Simulation summary

wurtzite Al₀.₇₅Sc₀.₂₅N with oxygen substituted on 6.25% of anion sites and a compensating cation-vacancy concentration of 2.08% of cation sites, (0001) film, +1% biaxial strain, Al₃₅Sc₁₂N₄₅O₃ SQS cell, homogeneous polarization switching via the h-BN-like structure by GGA-PBEsol → spontaneous polarization (half the charge switched along c) 105.4 μC/cm²